Calculated properties

Crystal  Symmetry  Case  Theory  Computed E_gap [eV]
ordered HgS₀.₅Te₀.₅  P4/mmm  using the Eu₂STe cell parameters  PBEsol+U  0.00